Calculated properties

compound; space group; theory; result
ZnSb₄(NH₃)₆S₇; P1̄; r2SCAN+rVV10; "main component Vzz of the EFG tensor at Zn 0.71 ×10²¹ V/m²; Zn-site field-gradient asymmetry parameter 0.70; modulus of the zinc nuclear quadrupole coupling e²Qq/h 2.10 MHz; maximum zinc nuclear quadrupole resonance (NQR) frequency 0.585 MHz"
C8H24FeGe4N2S10; I-4; r2SCAN+rVV10; "main component Vzz of the EFG tensor at Fe 17.5 ×10²¹ V/m²; Fe-site field-gradient asymmetry parameter 0.00; main component Vzz of the EFG tensor at Ge -5.49 ×10²¹ V/m²; Ge-site field-gradient asymmetry parameter 0.25; modulus of the germanium nuclear quadrupole coupling e²Qq/h 26.0 MHz; maximum germanium nuclear quadrupole resonance (NQR) frequency 4.32 MHz"
Mn₃Ni₉Ga₃Al; Pm3̄m; r2SCAN; "main component Vzz of the EFG tensor at Mn -0.55 ×10²¹ V/m²; Mn-site field-gradient asymmetry parameter 0.00; modulus of the manganese nuclear quadrupole coupling e²Qq/h 4.39 MHz; maximum manganese nuclear quadrupole resonance (NQR) frequency 1.32 MHz; main component Vzz of the EFG tensor at Ga 0.32 ×10²¹ V/m²; Ga-site field-gradient asymmetry parameter 0.00"
Cs3Pb2CuCl9; C2/m; r2SCAN+U+rVV10; "main component Vzz of the EFG tensor at Pb -9.92 ×10²¹ V/m²; Pb-site field-gradient asymmetry parameter 0.31; main component Vzz of the EFG tensor at Cu -15.1 ×10²¹ V/m²; Cu-site field-gradient asymmetry parameter 0.01; modulus of the copper nuclear quadrupole coupling e²Qq/h 80.1 MHz; maximum copper nuclear quadrupole resonance (NQR) frequency 40.0 MHz"
HfZrCr4; F222; r2SCAN; "main component Vzz of the EFG tensor at Hf 4.46 ×10²¹ V/m²; Hf-site field-gradient asymmetry parameter 0.74; modulus of the hafnium nuclear quadrupole coupling e²Qq/h 364 MHz; maximum hafnium nuclear quadrupole resonance (NQR) frequency 73.4 MHz; main component Vzz of the EFG tensor at Zr 2.83 ×10²¹ V/m²; Zr-site field-gradient asymmetry parameter 0.34"
Li₂MoCl₆; R3̄; r2SCAN+U+rVV10; "main component Vzz of the EFG tensor at Li -0.011 ×10²¹ V/m²; Li-site field-gradient asymmetry parameter 0.00; modulus of the lithium nuclear quadrupole coupling e²Qq/h 0.011 MHz; maximum lithium nuclear quadrupole resonance (NQR) frequency 0.005 MHz; main component Vzz of the EFG tensor at Mo 16.2 ×10²¹ V/m²; Mo-site field-gradient asymmetry parameter 0.00"
La₃Zr₂TaN₆; C2/m; r2SCAN; "main component Vzz of the EFG tensor at Zr 3.06 ×10²¹ V/m²; Zr-site field-gradient asymmetry parameter 0.05; modulus of the zirconium nuclear quadrupole coupling e²Qq/h 13.0 MHz; maximum zirconium nuclear quadrupole resonance (NQR) frequency 3.91 MHz; main component Vzz of the EFG tensor at Ta 4.24 ×10²¹ V/m²; Ta-site field-gradient asymmetry parameter 0.35"
Pd₅B; Cm; r2SCAN; "main component Vzz of the EFG tensor at B -0.23 ×10²¹ V/m²; B-site field-gradient asymmetry parameter 0.38; modulus of the boron nuclear quadrupole coupling e²Qq/h 0.224 MHz; maximum boron nuclear quadrupole resonance (NQR) frequency 0.114 MHz"
Ti₆GaAl₅; P2/m; r2SCAN; "main component Vzz of the EFG tensor at Ga -6.91 ×10²¹ V/m²; Ga-site field-gradient asymmetry parameter 0.03; modulus of the gallium nuclear quadrupole coupling e²Qq/h 28.6 MHz; maximum gallium nuclear quadrupole resonance (NQR) frequency 14.3 MHz"
CsMnP₆O₁₈; P1̄; r2SCAN+U; "main component Vzz of the EFG tensor at Cs -8.39 ×10²¹ V/m²; Cs-site field-gradient asymmetry parameter 0.83; modulus of the cesium nuclear quadrupole coupling e²Qq/h 0.696 MHz; maximum cesium nuclear quadrupole resonance (NQR) frequency 0.138 MHz; main component Vzz of the EFG tensor at Mn -2.93 ×10²¹ V/m²; Mn-site field-gradient asymmetry parameter 0.38"
Fr₄AlSbCl₁₂; P4/mmm; r2SCAN+rVV10; "main component Vzz of the EFG tensor at Sb -0.31 ×10²¹ V/m²; Sb-site field-gradient asymmetry parameter 0.00; modulus of the antimony nuclear quadrupole coupling e²Qq/h 4.12 MHz; maximum antimony nuclear quadrupole resonance (NQR) frequency 1.24 MHz"
SrCoNi; Imma; r2SCAN; "main component Vzz of the EFG tensor at Sr -1.95 ×10²¹ V/m²; Sr-site field-gradient asymmetry parameter 0.54; modulus of the strontium nuclear quadrupole coupling e²Qq/h 14.4 MHz; maximum strontium nuclear quadrupole resonance (NQR) frequency 2.33 MHz; main component Vzz of the EFG tensor at Ni 2.77 ×10²¹ V/m²; Ni-site field-gradient asymmetry parameter 0.46"
TaCoRu₂; P4/mmm; r2SCAN; "main component Vzz of the EFG tensor at Ta -1.90 ×10²¹ V/m²; Ta-site field-gradient asymmetry parameter 0.05; modulus of the tantalum nuclear quadrupole coupling e²Qq/h 146 MHz; maximum tantalum nuclear quadrupole resonance (NQR) frequency 31.2 MHz; main component Vzz of the EFG tensor at Co 3.14 ×10²¹ V/m²; Co-site field-gradient asymmetry parameter 0.08"
LaBi3Ti3O12; Pc; r2SCAN; "main component Vzz of the EFG tensor at La 7.10 ×10²¹ V/m²; La-site field-gradient asymmetry parameter 0.14; modulus of the lanthanum nuclear quadrupole coupling e²Qq/h 35.4 MHz; maximum lanthanum nuclear quadrupole resonance (NQR) frequency 7.56 MHz"
CsRbMgPb; Ama2; r2SCAN; "main component Vzz of the EFG tensor at Pb 10.2 ×10²¹ V/m²; Pb-site field-gradient asymmetry parameter 0.41"
Mg4Pd3; R-3; r2SCAN; "main component Vzz of the EFG tensor at Pd 2.43 ×10²¹ V/m²; Pd-site field-gradient asymmetry parameter 0.90; modulus of the palladium nuclear quadrupole coupling e²Qq/h 38.7 MHz; maximum palladium nuclear quadrupole resonance (NQR) frequency 10.4 MHz"